First-principles data

[DFT-r2SCAN] rhombohedral Al2O3 (space group #167), α-Al2O3 structure type, biaxial tension, εxx = εyy, σzz = 0, z ⊥ (10-10): length of the most stretched Al–O bond at 0% biaxial strain = 1.967 angstrom, length of the most stretched Al–O bond at 0.8% biaxial strain = 1.982 angstrom, length of the most stretched Al–O bond at 2% biaxial strain = 2.005 angstrom, length of the most stretched Al–O bond at 4% biaxial strain = 2.047 angstrom, length of the most stretched Al–O bond at 6% biaxial strain = 2.094 angstrom, length of the most stretched Al–O bond at 8% biaxial strain = 2.149 angstrom